PET-OMat-S (machine-learned potential) gives AlAs4Ga5Sb2 (P3m1, trigonal) (under biaxial strain of -1.2% in the (0001) plane) a cell volume per atom of 25.3 Å³/atom.
Stillinger-Weber (force field) gives Zn4SeTe2S (Cm) (+0.8% uniaxial strain along [001]) a cell volume per atom of 25.0 Å³/atom.